DFT results

Within r2SCAN, an O atom (bonded to 3 In; 3.02 Å from the defect) at an O vacancy holding two H (charge +2; as one H on metal and a hydroxyl; the missing O was bonded to 3 In and 1 Ga; nearest metals In at 2.1 Å, Ga at 2.2 Å, In at 2.2 Å, In at 2.5 Å and In at 3.4 Å) in non-crystalline In-Ga oxide of metal composition In:Ga = 3:1 (remark: not checked against measurements; a learned potential made the glass; without the cell's charged background, about 0.2 eV higher per unit of positive charge; with the core hole its sign may differ) is found to have an initial-state oxygen 1s core-electron binding energy minus its mean value in the film without defects of -0.49 eV and an O 1s binding energy shift in the initial-state approximation, relative to the same atom without the defect of 0.24 eV. Within r²SCAN ΔSCF, an In atom (neighbours O at 2.13, 2.13, 2.18, 2.21 and 2.23 Å; H at 1.86 Å; nearest metal Ga at 3.13 Å; 1.86 Å from the defect) at an O vacancy with one H 4.1 Å away (charge -1; as H on metal; the missing O was bonded to 3 In and 1 Ga; the metals nearest to the vacant site are In at 1.6 Å, In at 1.7 Å, In at 2.5 Å, In at 3.3 Å and In at 3.4 Å) in a-In–Ga–Zn–O with cation ratio In:Ga:Zn = 4:1:1 (remark: not checked against measurements; a learned potential made the glass; it may ionize in a larger cell; metals trap two of the electrons, and in HSE06 such forms are almost never as stable as charge +1; without the cell's charged background, about 0.2 eV higher per unit of positive charge) is found to have an In 3d core-level binding energy shift relative to the In average in the defect-free film of -0.24 eV. Within PBEsol (partly with r²SCAN force constants) + T-matrix, Al_i in rutile GeO2 (charge state +3) (remark: not checked against measurements; the defect's scattering is probably a little low; a charged defect's resonance can depend on the cell's size) is found to have a first (lowest) phonon-scattering resonance frequency, from phase shifts, whether sharp or broad of 3.7 THz. Within r²SCAN+rVV10, the ligand transfer F* + BCl3 → Cl* + BFCl2, which hands Cl to a top In atom (originally bonded to 6 F; already with 2 Cl in place of as many F) on InF3(01-12) (1.17 nm² cell) (remark: the saddle may be that of another motion) is found to have a ΔZPE of activation from the adsorbed state of 0.01 eV and a ZPE correction to E_TS (referenced to separated reactants) of -0.01 eV. Within r²SCAN with semicore states, an O atom (bonded to 1 In, 2 Ga and 1 Zn at 1.88 to 2.54 Å) in a-In–Ga–Zn–O with cation ratio In:Ga:Zn = 2:3:1 (pristine structure from quench run 7) (remark: such values missed their lab check; a learned potential made the glass) is found to have a ¹⁷O quadrupolar coupling constant C_Q of -2.07 MHz. Within TASK on r²SCAN geometries, Zn2SnO4 (P4122):Al_Zn 12.5%, 3.1×10²¹ cm⁻³ (ordered array of neutral impurities, 6 nearest-neighbor O, pure host's r2SCAN lattice, spin-orbit coupling neglected) (remark: not checked against measurements) is found to have a doped-to-undoped band velocity ratio at the Fermi surface, corrected for supercell band folding of 0.95, a Bloch spectral weight of the unfolded band at the Fermi level E_F of 96 %, a proportion of the band's wavefunction weight on Al sites at E = E_F of 0.7 % and a site-projected band weight at the Fermi surface (replaced atom, before doping) of 1.6 %. Within r2SCAN, an O vacancy near the interface of amorphous HfO2 on amorphous Al2O3 (3.0 Å into the amorphous Al2O3 from interface 1, at a site bonded to 3 Al) (remark: one site in one model; a metastable level in HSE06; the glass itself may hold the carrier; not converged with the cell's size; a lower structure may be missing; the same calculation in HSE06 missed its lab check) is found to have a thermodynamic transition level ε(+2/+1) relative to the valence band maximum of amorphous HfO2 of 3.83 eV. A free-standing 0.69 nm thick (100) film of Ni [Fm-3m] (4 atomic layers) was studied in r²SCAN on rescaled PBEsol geometries (remark: this method missed its lab check on elements' work functions), where its work function Φ equals 4.92 eV.